We ran DFT-LDA on a (0 1 0)-oriented surface of Sc$_5$AsSe$_5$ (C2/m) (slab thickness = 8.1 Å) and found that its work function is 3.73 eV.
We ran GGA-PBEsol on a (1 1 0)-oriented surface of CuNiSc (I4mm) (slab thickness = 4.5 Å) and found that its work function is 3.25 eV.